Calculated properties

| Formula | Symmetry | System | Theory | Remark | Result |
|---|---|---|---|---|---|
| KLiSO₄ | P31c | holes | r2SCAN+SOC | - | max. power factor/τ (T = 600 K) 23 ×10¹⁰ W/(m K² s); max. power factor/τ (T = 900 K) 21 ×10¹⁰ W/(m K² s) |
| PbC₁₂N₄H₁₀Cl₂ | P1̄ | holes | HSE06+SOC | - | max. power factor/τ (T = 900 K) 9.7 ×10¹⁰ W/(m K² s) |
| ZnS | P3m1 | electrons as charge carriers | r2SCAN+SOC | - | max. power factor/τ (T = 300 K) 1.5 ×10¹⁰ W/(m K² s); max. power factor/τ (T = 600 K) 4.6 ×10¹⁰ W/(m K² s); max. power factor/τ (T = 900 K) 8.2 ×10¹⁰ W/(m K² s) |
| SrGa2O4 | P21/c | holes | r2SCAN+SOC | The holes are so heavy that they may hop rather than move in bands, which the calculation assumes | max. power factor/τ (T = 900 K) 4.8 ×10¹⁰ W/(m K² s) |
| Sr2ZnHfS5 | Cmc21 | holes | HSE06+SOC | - | peak thermoelectric power factor per relaxation time at 300 K for a thermopower magnitude of 100 μV/K or more 6.2 ×10¹⁰ W/(m K² s) |
| Lu₃ScO₆ | R3̄ | holes | HSE06+SOC | - | max. power factor/τ (T = 300 K) 12 ×10¹⁰ W/(m K² s); max. power factor/τ (T = 600 K) 16 ×10¹⁰ W/(m K² s); max. power factor/τ (T = 900 K) 17 ×10¹⁰ W/(m K² s) |
| ordered CdTe₀.₂Se₀.₈ | P3m1 | electrons as charge carriers | HSE06+SOC | - | peak thermoelectric power factor per relaxation time at 900 K for a thermopower magnitude of 100 μV/K or more 4.8 ×10¹⁰ W/(m K² s) |
| LuVO₄ | Cmcm | holes | HSE06+SOC | - | max. power factor/τ (T = 300 K) 17 ×10¹⁰ W/(m K² s); max. power factor/τ (T = 600 K) 36 ×10¹⁰ W/(m K² s); max. power factor/τ (T = 900 K) 47 ×10¹⁰ W/(m K² s) |
| Ba₂Si | Pnma | holes | HSE06+SOC | - | max. power factor/τ (T = 600 K) 20 ×10¹⁰ W/(m K² s); max. power factor/τ (T = 900 K) 31 ×10¹⁰ W/(m K² s) |
| Sr4Bi2S | Cmce | electrons | HSE06+SOC | - | max. power factor/τ (T = 300 K) 1.7 ×10¹⁰ W/(m K² s); max. power factor/τ (T = 600 K) 6.2 ×10¹⁰ W/(m K² s); max. power factor/τ (T = 900 K) 13 ×10¹⁰ W/(m K² s) |
| ordered SnSe₀.₂₅S₀.₇₅ | Pm | holes | HSE06+SOC | - | peak thermoelectric power factor per relaxation time at 900 K for a thermopower magnitude of 100 μV/K or more 27 ×10¹⁰ W/(m K² s) |
| WSeS | P3̄m1 | holes | HSE06+SOC | - | max. power factor/τ (T = 300 K) 4.3 ×10¹⁰ W/(m K² s); max. power factor/τ (T = 600 K) 9.5 ×10¹⁰ W/(m K² s); max. power factor/τ (T = 900 K) 17 ×10¹⁰ W/(m K² s) |
| BaSr₂Bi₂ | P3̄m1 | holes | HSE06+SOC | - | peak thermoelectric power factor per relaxation time at 300 K for a thermopower magnitude of 100 μV/K or more 4.9 ×10¹⁰ W/(m K² s) |
| Ba₂ZnGe₂O₇ | P4̄2₁m | holes | HSE06+SOC | The holes are so heavy that they may hop rather than move in bands, which the calculation assumes | max. power factor/τ (T = 600 K) 11 ×10¹⁰ W/(m K² s); max. power factor/τ (T = 900 K) 12 ×10¹⁰ W/(m K² s) |
| Y₆Ge₃S₁₄ | P3 | electrons as charge carriers | r2SCAN+SOC | - | max. power factor/τ (T = 300 K) 11 ×10¹⁰ W/(m K² s); max. power factor/τ (T = 600 K) 18 ×10¹⁰ W/(m K² s); max. power factor/τ (T = 900 K) 21 ×10¹⁰ W/(m K² s) |
| tetragonal PtO | - | holes | HSE06+SOC | - | max. power factor/τ (T = 300 K) 10 ×10¹⁰ W/(m K² s); max. power factor/τ (T = 600 K) 42 ×10¹⁰ W/(m K² s); max. power factor/τ (T = 900 K) 87 ×10¹⁰ W/(m K² s) |